Calculated properties

With r2SCAN+rVV10, we obtain for C15H13FN2O [C2, #5] an average Bader charge of C of 0.19 e, an average Bader charge of H of 0.13 e, an average Bader charge of O of -1.27 e, an average Bader charge of N of -1.28 e and an average Bader charge of F of -0.69 e.
Calculations on LaNi2AsN [Cmcm, #63] with r2SCAN meta-GGA yield a compression modulus of 148 GPa.
Calculations on Hf3Pt3Sb4 [I-43d, #220] with r2SCAN meta-GGA yield a Pugh ratio (K/G) of 2.65, a longitudinal acoustic velocity of 4.08 km/s, a transverse speed of sound of 2.04 km/s, a Debye velocity of 2.29 km/s, a Debye temperature of 248 K and a theoretical minimum κ_L of 0.60 W/m-K.
With r2SCAN meta-GGA, we obtain for Hf2CuAl [P4/mmm] a density of states at the Fermi energy including spin-orbit interaction of 0.60 per eV per atom and a spin-orbit-corrected cohesive energy E_coh of 5.13 eV per atom.
With r2SCAN meta-GGA, we obtain for NaBiWO4(SeO4) [I-4, #82] an inverse volume compressibility of 81.4 GPa.
With r2SCAN meta-GGA, we obtain for Sc2Ir3In [P-3m1] an interband ε_2 averaged over 800–2500 nm of 57.
With r2SCAN meta-GGA, we obtain for YMnRu [Imma] an ε″ (interband, 3 eV) of 17 and an ε″ (interband, 5 eV) of 7.1.
Calculations on Tl2MnIn2Cl6 [C2/m, #12] with r2SCAN+U+rVV10 yield a largest spin magnetic moment in an atom-centered sphere of 4.50 μB.